Simulation summary

Task: estimate the WC result for germanium substituting for gallium (Ge_Ga) in A15 GaMo3 (substitution level 1/8).
Answer: average DOS within approximately ±0.4 eV of the Fermi level 0.457 states/eV per atom

Q: What does SevenNet-0 (machine-learned potential) give for the (11-20) surface of SrAuBi intermetallic in P63/mmc (7.3-Å-thick slab)?
A: The surface energy is 0.40 J/m^2.